DFT results

* two-atom system of uncharged P and Nb in free space, lowest electronic state found, classical scattering by the repulsive part of the potential, by centre-of-mass energy: scalar-relativistic MP2 (remark: not checked against measurements; less sure, as one determinant describes the pair poorly) momentum transfer cross-section σ$_{mt}$ at a collision energy of 100 eV 3.83 Å², momentum transfer cross-section σ$_{mt}$ at a collision energy of 300 eV 2.32 Å², momentum transfer cross-section σ$_{mt}$ at a collision energy of 1000 eV 1.13 Å², momentum transfer cross-section σ$_{mt}$ at a collision energy of 3000 eV 0.541 Å²
* a-SiO$_{2}$ with F at an areal density of 4.1 × 10¹⁴ cm⁻², etch step (*O)SiF3 + HF(g) + NH3(g) → *OH + NH3(g) + SiF4(g) (HF breaking the last Si-O back bond, with NH3 as the proton's relay; once the site has reacted with 1 HF), at the Si that starts bonded to F at 1.56, F at 1.57, F at 1.57 and O at 1.61 Å, whose 1.61 Å bond breaks, 1.45 nm² cell: r2SCAN+rVV10 (remark: not checked against measurements; a lower adsorbed state, with the proton already passed, may exist; one patch of a glass that a learned potential made; one site of one small amorphous model; the surface is metastable, as it has a lower form) pre-reaction coadsorption energy of the two molecules (negative values indicate binding) -1.44 eV
* NbVP in Pnma, r2SCAN structure, axes b < a < c: DFT-r2SCAN average carrier speed at the Fermi level 4.11 ×10⁵ m/s
* Ag at the Σ11 (113)[1-10] symmetric tilt grain boundary in fcc Ir, substituting on the most open Ir site, one solute atom per 0.86 nm²: DFT-r2SCAN (remark: this method missed its lab check) segregation energy relative to a substitutional site in bulk Ir (negative = favorable segregation) -0.44 eV
* slab model of the monoclinic Hf$_{0.5}$Zr$_{0.5}$O$_{2}$ (-111) surface (P21/c, free-standing, 6 cation layers), Hf and Zr in alternate planes, bare, doped with 2 Y for Hf and 1 O vacancy per 44 Å² cell, dopants in the middle layers: LDA on r2SCAN+rVV10 geometries (remark: not checked against measurements) energy of solution of cubic bixbyite Y$_{2}$O$_{3}$ with formation of monoclinic HfO$_{2}$ 0.667 eV per Y, magnitude of the doping-induced change in the vacuum-level step 0.39 eV
* amorphous HfO2 with 6.7 OH per nm², surface O atom (bonded to H and Hf, and to Zr of the adsorbate; donating an H bond to O; level with the adsorbate-free surface's top heavy atom) beside intact adsorbed ZrCp(NMe2)3, coverage 0.84 per nm²: r2SCAN ΔSCF on r2SCAN+rVV10 geometries (remark: its lab check passed, but had no case like this; one small patch, and a learned potential made the glass; a bond of the surface opens) binding energy E$_{b}$ of the oxygen 1s level with respect to the vacuum level of the surface without adsorbates (calibrated to one measured line) 535.33 eV, O 1s CLS relative to the substrate component 0.98 eV, initial-state contribution to the O 1s core-level shift relative to the substrate peak 0.34 eV, final-state component of the O 1s CLS (referenced to the substrate line) 0.64 eV
* antipolar orthorhombic (Pbca) HfO2 with Ti on 9.38% of the cation sites, stress-free, one quasi-random Hf29Ti3O64 cell: HSE06 on r2SCAN+rVV10 geometries (remark: not checked against measurements) relative energy with respect to the ferroelectric Pca2_1 phase -5.2 meV per formula unit
* a-InGaZnO (In:Ga:Zn = 1:4:1), Zn atom (bonded to 4 O at 1.89 to 2.14 Å), defect-free, quenched sample 1: DFT-r2SCAN (remark: such values missed their lab check; a learned potential made the glass) ⁶⁷Zn quadrupole coupling C_Q (eQV_zz/h) 19.3 MHz, EFG asymmetry parameter η 0.76
* gaseous CF2ClCF2Cl, name: 1,2-dichlorotetrafluoroethane: CCSD(T)//ωB97X-D3(BJ) (remark: not checked against measurements; DFT may falsely share the charge between the ion's pieces) adiabatic ionization energy (the cation is much stretched) 11.70 eV
* cubic BAs in F-43m, interstitial Na, charge +1, no free-carrier scattering, 1e20 defects/cm³, 300 K, relaxation-time approximation: r2SCAN + T-matrix and Boltzmann transport (remark: this method missed its lab check on dopants that give free carriers) frequency at which the cumulative κ$_{L}$ reaches 50% of its total 3.1 THz, phonon mean free path ℓ at which the normalised accumulated κ is 50% 500 nm
* gas-phase reaction SiMeF3 → SiMeF2 + F: r2SCAN-D4//PBE0-D3(BJ) bond dissociation enthalpy at 298 K 669.1 kJ mol⁻¹
* substitutional Si on an In site with added H near the amorphous HfO$_{2}$/amorphous In$_{3}$GaZn$_{2}$O$_{8}$ interface, 3.3 Å into the amorphous In3GaZn2O8 from interface 1: DFT-HSE06 (remark: one site in one model; not checked against measurements) passivation reaction energy referenced to H$_{2}$ molecules, with the Fermi level at mid-gap of amorphous In$_{3}$GaZn$_{2}$O$_{8}$ (negative = exothermic) -1.64 eV
* dissociation of gaseous Rh(OAc)$_{3}$⁻ into Rh(OAc)$_{2}$⁻ and OAc: ωB97M-V//ωB97X-D3(BJ) (remark: not checked against measurements) dissociation energy (T = 0 K) 3.35 eV
* zinc-blende SiC, Al on the Si site, charge -1, no free-carrier scattering, 1e20 defects/cm³: HSE06 (partly with r2SCAN force constants) + T-matrix and Boltzmann transport (remark: the same calculation in r2SCAN missed its lab check on dopants that give free carriers) average defect scattering rate of 2 THz phonons from mass contrast alone 0.00010 ns⁻¹, average defect scattering rate of 3 THz phonons from mass contrast alone 0.00056 ns⁻¹, average defect scattering rate of 4 THz phonons from mass contrast alone 0.0019 ns⁻¹, average defect scattering rate of 6 THz phonons from mass contrast alone 0.013 ns⁻¹, average defect scattering rate of 8 THz phonons from mass contrast alone 0.075 ns⁻¹, average defect scattering rate of 12 THz phonons from mass contrast alone 0.38 ns⁻¹
* CuAl$_{2}$ in I4/mcm, no. 140, Co on the Al site: RPBE + defect scattering theory (remark: not checked against measurements; it's magnetic in only some functionals) Δρ$_{0}$,avg/c in the dilute limit 10.1 μΩ cm per at.%
* a-InGaZnO$_{4}$ cooled at a rate of 3 × 10¹² K/s, In atom (neighbours O at 2.01, 2.02, 2.13, 2.30 and 2.46 Å; nearest metal Zn at 3.18 Å; 3.83 Å from the defect) at interstitial H (charge +1; as a hydroxyl; nearest metals Ga at 2.3 Å, Ga at 2.7 Å, In at 2.8 Å, Zn at 2.9 Å and In at 3.0 Å): DFT-r2SCAN (remark: such values missed their lab check, which had only other elements; a learned potential made the glass; includes a lasting rearrangement of the glass) ¹¹⁵In NQCC (C_Q) -324 MHz, EFG asymmetry parameter η 0.87